First-principles data

The O atom (of those within 4 Å) whose 1s level changes most at an O vacancy (charge 0) in amorphous In-Zn oxide (In:Zn = 1:5) was studied in r²SCAN with a full core hole (remark: such values missed their lab check; a learned potential made the glass; some sites may ionize in a larger cell; some sites include a lasting rearrangement of the glass), where its mean O K-edge centroid energy for 24 sites (528–548 eV window, 1 eV broadening, calibrated against the experimental ZnO peak) equals 538.48 eV, its lowest O K-edge XAS centroid among 24 sites (528–548 eV window, 1 eV broadening, aligned to the experimental peak of ZnO) equals 538.14 eV, its highest of 24 site-resolved oxygen K-edge absorption centroids (taken from 528 to 548 eV, spectra broadened by 1 eV and calibrated to the experimental ZnO peak) equals 538.96 eV, its 1σ of the O K-edge XANES centroid (N = 24 sites) equals 0.23 eV, its centroid of the O K-edge X-ray absorption spectrum from 528 to 548 eV, broadened by 1 eV, aligned to the experimental peak of ZnO and averaged over the 9 O sites coordinated by 1 In and 3 Zn equals 538.46 eV and its O K-edge XAS centroid (528–548 eV, 1 eV broadening, calibrated to the measured ZnO peak, averaged over the 8 O sites bonded to 4 Zn) equals 538.56 eV.